Calculated properties

Al in Fm-3m, Ru migration by the vacancy mechanism, path: the lowest for long-range travel, on Al's site, paired with a vacancy of Al by DFT (PBEsol) (remark: a rival form or path lies close; it may have changed its form; this method missed its lab check) -> migration energy at -2% biaxial strain in the (111) plane for the most favorable orientation 1.929 eV, migration energy at +2% biaxial strain in the (111) plane for the most favorable orientation 1.561 eV